Simulation summary

Compound  Space group  Case  Theory  Remark  Result
OH-terminated amorphous HfO2 (6.7 OH nm⁻²)  -  reaction O-H* + Hf(OtBu)4 → O-Hf(OtBu)3* + tBuOH (Hf(OtBu)4 = tetrakis(tert-butoxo)hafnium), 2.39 nm² cell, gas at 10 Pa  transition-state theory on optB88-vdW//r2SCAN+rVV10  r2SCAN+rVV10 missed its lab check on sticking probabilities; includes a surface proton's move; one patch of a glass that a learned potential made  log10 of the backward rate constant (s⁻¹) at 250 °C 11.3
aqueous cleavage of the Ti-N bond of Ti(OOH)(OH)2-NHTi(OH)3 (a cluster model of titanium nitride in peroxide) by F⁻  -  3 further explicit waters, etchant at 1 mol/L, a path on which the metal first binds the new group  ωB97M-V/C-PCM//B3LYP-D4  this method missed its lab check; includes the metal's uptake of water; the metal may hold too few waters; forms with a further bridge, which can be much lower, were left out  Gibbs free energy of the reactant complex relative to the separated reactants at 25 °C 10.4 kJ/mol; activation free energy from the separated reactants to the first transition state (Ti–F bond formation) at 25 °C 25.9 kJ/mol; ΔG of the intermediate vs. separated reactants (bond intact, new ligand other than H2O on the metal, 25 °C) -29.2 kJ/mol; free energy of the second transition state (Ti–N bond breaking) relative to the isolated reactants at 25 °C -8.7 kJ/mol; G(product complex) − G(separated reactants) at 25 °C -68.8 kJ/mol
clean Si(001)-2×1, calculated in a cell of four dimers  -  reaction AsH3(g) → AsH2* + H* (dissociative adsorption) at the two atoms of one dimer (bare Si and bare Si), 1.18 nm² cell  transition-state theory on r2SCAN+rVV10  this method missed its lab check on barriers  log10 of the number of barrier crossings per second per free site from the gas at 1 Torr, 600 °C 4.6; log10 of the number of barrier crossings per second per free site from the gas at 1 Torr, 800 °C 4.3; log10 of the number of barrier crossings per second per free site from the gas at 1 Torr, 1000 °C 4.1; log10(k/s⁻¹) from the adsorbed state at 400 °C 8.8; log10(k/s⁻¹) from the adsorbed state at 600 °C 9.7; log10(k/s⁻¹) from the adsorbed state at 800 °C 10.2
β-Ga2O3  C2/m  titanium incorporated on the gallium sublattice, in its lowest form at each charge  DFT-r2SCAN  not checked against measurements  lowest of the three principal elastic dipole components, charge +1, Fermi level pinned to the VBM (positive = lattice dilation) 0.7 eV; intermediate principal double-force moment of the defect (elastic dipole, positive = expansive), charge +1, Fermi level at the top of the valence band 1.5 eV; largest principal value of the elastic dipole tensor in charge state +1 with the Fermi level at the VBM (positive for lattice expansion) 2.1 eV
aqueous reaction of water with the SiO2 model cluster Si(OH)3-OSiH3 that breaks the Si–O bond  -  6 further explicit waters, in pure water, associative path  r2SCAN-D4/SMD//B3LYP-D4  this method missed its lab check; the change with temperature is unreliable  per-bond log10 TST rate (rate in s⁻¹) in water alone at T = 80 °C 1.3; per-bond log10 TST rate (rate in s⁻¹) in water alone at T = 160 °C 1.6
Zn at the (11-21)[1-100] symmetric tilt grain boundary in hcp Ru  -  substituting for Ru 0.7 Å from the boundary plane, one solute atom per 0.84 nm²  DFT-r2SCAN  this method missed its lab check  dopant or impurity segregation energy, bulk Ru substitutional site as zero (negative if trapped) -0.61 eV
gas-phase ion-pair formation e⁻ + tBu-dad → (CH3)2CNCHCHNC(CH3)3⁺ (rearranged) + CH3⁻ + e⁻  -  parent molecule: 1,4-di-tert-butyl-1,4-diazabutadiene  B2GP-PLYP-D3(BJ)//ωB97X-D3(BJ)  not checked against measurements  thermochemical threshold at 0 K 8.18 eV
2L α-In2Se3 (tetrahedral sides inward, AcBbA/BcCaB → AcBbA/CaAbC sliding)  -  under a vertical pressure of 4 GPa, sites lettered from the bottom, anions in capitals  HSE06-D3(BJ) on r2SCAN+rVV10 geometries  not checked against measurements; a layer's own planes slip at some shifts, so it may keep its form only by symmetry  change in the vacuum-to-vacuum electric potential difference, top minus bottom -0.3 mV; switchable P_2D (half the absolute change in vertical dipole per area) 0.001 pC/m
O-deficient, Sr-doped monoclinic HfO2 (P21/c), 3.12% of cation sites holding Sr and 1.56% of O sites empty for charge neutrality  -  clamped to the polar phase's (001) plane at -2% biaxial strain, in its own lowest orientation, one quasi-random Hf31SrO63 cell  r2SCAN+rVV10  -  Sr effective coordination number 5.5; mean Sr bond length 2.378 Å; Hf effective coordination number 6.6; mean Hf bond length 2.105 Å; O effective coordination number 3.3; mean O bond length 2.107 Å
amorphous In-Ga oxide (In:Ga = 3:1)  -  O atom (neighbours In at 2.08 Å (which has 4 O), In at 2.09 Å (4 O), In at 2.18 Å (6 O); 2.89 Å from the defect) at an O vacancy holding one H (charge 0; as H on metal; the missing O was bonded to 2 In and 1 Ga; nearest metals In at 2.0 Å, In at 2.1 Å, In at 3.4 Å, In at 3.5 Å and In at 3.7 Å)  HSE06 on r2SCAN geometries  a learned potential made the glass; this form is never the stable one in HSE06  s-projected atomic spin population (PAW sphere) 0.012 electrons; p-orbital spin population in the atom's PAW sphere 0.132 electrons
In-Ga-Zn oxide (amorphous, 2:1:1 metal atomic ratio)  -  In atom (neighbours O at 2.05, 2.07, 2.19, 2.19 and 2.35 Å; nearest metal In at 3.21 Å; 2.08 Å from the defect) at an O vacancy (charge +2; the missing O was bonded to 1 In and 2 Ga; nearest metals In at 2.1 Å, Ga at 2.6 Å, Ga at 2.7 Å, Zn at 3.2 Å and In at 3.3 Å)  HSE06 ΔSCF on r2SCAN geometries  not checked against measurements; a learned potential made the glass; without the cell's charged background, about 0.2 eV higher per unit of positive charge  core-electron binding energy shift ΔCEBE of In 3d from the In mean in the defect-free film 0.78 eV
intermediate in the aqueous cleavage of the Zr-N bond of Zr(OH)3-NH2 (a cluster model of the oxidised surface of a nitride of Zr) by HF with H3O⁺  -  3 further explicit waters, etchant at 1 mol/L, its parts already together, a path on which the metal first binds the new group; at this point: with the bond whole and a new group other than water on the metal  B3LYP-D4/C-PCM  -  Zr–N(leaving group) distance 2.390 Å; length of the new Zr-F bond 1.982 Å; angle between the newly formed bond and the leaving-group bond 85 deg
amorphous SiO2 with a surface concentration of 1.4 free –OH sites/nm²  -  etch step (*O)3SiF + HF(g) + H2O(g) → (*O)2SiF2 + *OH + H2O(g) (HF breaking the Si-O back bond, with H2O as the proton's relay), at the Si that starts bonded to F at 1.58, O at 1.62, O at 1.64 and O at 1.66 Å, whose 1.66 Å bond breaks, 1.45 nm² cell  HSE06-D3(BJ)//r2SCAN+rVV10  one patch of a glass that a learned potential made; one site of one small amorphous model; the surface is metastable, as it has a lower form  theoretical E_g of the thin slab before reaction, surface states included 6.88 eV; E_HOMO − E_vac of the slab before reaction -8.99 eV; lowest unoccupied level of the slab relative to the vacuum level before reaction -2.11 eV; theoretical thin-slab energy gap at the reaction saddle point, taking surface states into account 6.72 eV
BPSG oxide with atomic ratios B/Si = 3/14 and P/Si = 2/14 (simulation cell Si28B6P4O75)  -  reaction P=O + NH3 → P(NH2)-OH of one molecule with one P=O bond, at one 1.45 Å bond picked as typical, with the attacked P bonded to O at 1.45, O at 1.56, O at 1.57 and O at 1.58 Å, and the double bond's O to 1 P, in the product  r2SCAN+rVV10  the glass is a bond-switching model  distance from the attacked P to the double bond's O 1.58 Å; interatomic distance from the attacked P center to the N of the reacting molecule 1.75 Å; distance of the transferred hydrogen atom from the molecule's nitrogen atom 2.21 Å; distance from the double bond's O to the transferred H 0.98 Å
GaN  P6_3mc  sulfur on the nitrogen sublattice at a threading mixed dislocation with b = 1/3⟨11-23⟩, Burgers vector 1/3⟨11-23⟩, line along [0001], glide plane (1-100), lowest core structure found, one defect per 10.4 Å of line  DFT-r2SCAN  -  d_NN(S) at the dislocation core, q = +1 2.32 Å; Loewdin partial charge of the sulfur atom at the dislocation core, for overall defect charge +1 -0.14 e; core-centre distance of the minimum-energy site, charge +1 3.8 Å; Voronoi excess volume, before segregation, of its most favourable core site at charge +1 15.9 %
Cu(111) (clean surface)  -  reaction AlH3(NMe3) → AlH2(NMe3)* + H* (AlH3(NMe3) = trihydrido(trimethylamine)aluminium), 0.88 nm² cell  RPBE//r2SCAN+rVV10  not checked against measurements  annealed-surface reaction energy, separated reactants to adsorbed products -0.62 eV
the reaction C2H4* → CH2CH* + H* on Ru/Si-terminated CsCl-type RuSi(110)  -  -  RPBE//rev-vdW-DF2  -  forward barrier E_a,fwd, referenced to the adsorbed reactant 1.05 eV; E_TS − E(gas-phase reactant) 0.76 eV
cubic BN  -  copper interstitial, in the lowest form on its migration path  DFT-PBEsol  not checked against measurements  lowest of the three principal elastic dipole components, charge +1, Fermi level pinned to the VBM (positive = lattice dilation) 22.1 eV; intermediate principal double-force moment of the defect (elastic dipole, positive = expansive), charge +1, Fermi level at the top of the valence band 47.9 eV; largest principal value of the elastic dipole tensor in charge state +1 with the Fermi level at the VBM (positive for lattice expansion) 47.9 eV
W(110) whose terrace holds 0.9 O atoms per nm²  -  etch step *WO2 + *O → WO3(g) (the W is an adatom, and takes O from the terrace), 1.13 nm² cell  rev-vdW-DF2//r2SCAN+rVV10  not checked against measurements  reaction energy to the separated products 6.75 eV; E_rxn to the adsorbed product state 0.89 eV; reaction energy of the product desorption step 5.86 eV; reaction energy to the adsorbed product in its lowest form found 0.76 eV; desorption energy of the gas-phase product from its most stable adsorbed configuration found 5.99 eV
gaseous C2H5  -  name: ethyl radical  PBE0-D3(BJ)//ωB97X-D3(BJ)  not checked against measurements; more diffuse functions might bind the anion more; the ion is at best metastable  E(neutral) − E(anion) at the anion's equilibrium geometry 0.02 eV
gaseous SiCl2(NH2)2  -  name: diaminodichlorosilane  r2SCAN-D4//ωB97X-D3(BJ)  not checked against measurements  IP_vert 9.64 eV; adiabatic ionisation energy 9.01 eV
the gas-phase ion-pair formation e⁻ + BH2(OEt) → BH2⁻ + OEt⁺ (rearranged) + e⁻  -  -  PBE0-D3(BJ)//ωB97X-D3(BJ)  not checked against measurements; a ground state's spin is unsure  thermochemical threshold at 0 K 11.78 eV
amorphous TiO2 with 4.1 OH per nm²  -  reaction [C2H3O2]* + Hf(NMe2)4 → NMe2* + [C2H3O2]Hf(NMe2)3* (Hf(NMe2)4 = tetrakis(dimethylamido)hafnium) at a full inhibitor layer of acetic acid (bound by AcOH + OH* → C2H3O2* + H2O; 4.1 per nm²), 1.46 nm² cell, gas at 10 Pa  transition-state theory on HSE06-D3(BJ)//r2SCAN+rVV10  not checked against measurements; a higher saddle may lie on the way; an unconfirmed saddle; one patch of a glass that a learned potential made; with estimated vibrations  Arrhenius activation energy of the reaction from the adsorbed state at 250 °C 0.73 eV; log10(k/s⁻¹) from the adsorbed state at 250 °C 6.0; log10 of the forward rate per site in s⁻¹ at 250 °C, ignoring the reverse reaction -3.2
gas-phase abstraction Ru(PhEt)(chd) + OH → Ru(cyclo[CH2CHCHCHCHCH])(PhEt) + H2O  -  PhEt: ethylbenzene, chd: 1,3-cyclohexadiene  transition-state theory with Eckart tunneling on ωB97M-V//ωB97X-D3(BJ)  not checked against measurements; in ωB97M-V at 300 °C it's limited by collisions, so only an upper bound; part of the path wasn't followed, so the barrier may be higher; overstated, as the saddle lies below the reactants  log10 rate constant (cm3 molecule-1 s-1, 100 °C, high-P limit) -9.3; log10 rate constant (cm3 molecule-1 s-1, 200 °C, high-P limit) -9.2; log10 rate constant (cm3 molecule-1 s-1, 300 °C, high-P limit) -9.3; log10 rate constant (cm3 molecule-1 s-1, 400 °C, high-P limit) -9.5
bare RuO2(110)  -  reaction aniline → NHPh* + H* (by N-H scission), 1.18 nm² cell  r2SCAN+rVV10  r2SCAN+rVV10's magnetism here may be an artefact  length of the new H-O bond in the product 0.97 Å
In(OH)2(H2O)-PH2 + H2O2 reaction in water (In–P bond oxidation, cluster model of InP)  -  3 further explicit waters, etchant at 1 mol/L, an alternative to the lowest path found, multistep oxidation  DLPNO-CCSD(T)/CBS//B3LYP-D4 plus ωB97M-V/SMD solvation  this method missed its lab check; the metal has fewer neighbors than in many solids, so may react far more easily than its film; the metal may hold too few waters; ωB97M-V's barriers on metals are below measured ones  Δ‡G at 25 °C (greatest increase from the reactants or any preceding local minimum) 107.0 kJ/mol
pair of neutral Cl and Xe atoms in vacuum  -  lowest electronic state found, classical scattering by the repulsive part of the potential, by centre-of-mass energy  scalar-relativistic CCSD(T)  not checked against measurements  σ_MT(E = 100 eV) 4.91 Å²; σ_MT(E = 300 eV) 2.90 Å²; σ_MT(E = 1000 eV) 1.42 Å²
In-Ga-Zn oxide (amorphous, 3:1:2 metal atomic ratio)  -  In atom (with a share of the trapped electrons; neighbours O at 2.11, 2.15, 2.16, 2.28 and 2.41 Å; nearest metal In at 2.98 Å; 2.26 Å from the defect) at an O vacancy holding one H (charge -1; as H on metal; the missing O was bonded to 4 In; nearest metals In at 1.9 Å, In at 2.0 Å, In at 2.3 Å, In at 2.3 Å and Ga at 3.5 Å)  LAK ΔSCF on r2SCAN geometries  not checked against measurements; a learned potential made the glass; metals trap two of the electrons, and in HSE06 such forms are almost never as stable as charge +1; without the cell's charged background, about 0.2 eV higher per unit of positive charge  core-electron binding energy shift ΔCEBE of In 3d from the In mean in the defect-free film -0.22 eV
OH-covered am-Al2O3 in a rearranged geometry, with 0.9 × 10¹⁴ OH/cm² replaced by F  -  1.11 nm² cell  r2SCAN+rVV10  one patch of a glass that a learned potential made  avg. Bader partial charge prior to modification, surface Al binding 1 added F 2.57 e; post-modification mean Bader charge of surface Al bound to 1 added F 2.58 e; pre-modification average Al–O back-bond distance (bonds that remain unbroken) at surface Al sites that bind 1 added F 1.824 Å; avg. Al-O back bond length, modified surface, intact bonds, surface Al with 1 added F 1.818 Å
reaction Cu(hfac)2* → Cu(hfac)* + hfac* on Al-terminated θ-CuAl2(001) precovered with 3.8 CH3 per nm²  -  1.83 nm² cell, hfac: hexafluoroacetylacetonate  harmonic transition-state theory on r2SCAN+rVV10//rev-vdW-DF2  the same calculation in rev-vdW-DF2 missed its lab check on clean surfaces' barriers; the surface itself rearranges; it may split as it lands; the saddle has no imaginary mode on a rigid slab; the search may have missed a lower arrangement of the layer; may be too fast, as any rise to the separated fragments isn't counted  log10 k_fwd (s⁻¹) at 200 °C 10.4; log10 k_fwd (s⁻¹) at 300 °C 10.8; log10 k_fwd (s⁻¹) at 400 °C 11.0
gas-phase dissociative electron attachment e⁻ + pyrrolidine → C4H8N (SMILES [CH]1CCCN1) + H⁻  -  -  CCSD(T)//ωB97X-D3(BJ)  not checked against measurements  thermochemical threshold at 0 K 3.12 eV
amorphous InGaZnO4  -  O atom (bonded to 1 In, 1 Ga and 1 Zn; 3.96 Å from the defect) at interstitial H (charge +1; as a hydroxyl; nearest metals Zn at 2.3 Å, Zn at 2.6 Å, Zn at 2.6 Å, Zn at 2.7 Å and Ga at 2.8 Å)  HSE06 on r2SCAN geometries  such values missed their lab check; a learned potential made the glass  C_Q(¹⁷O) 5.01 MHz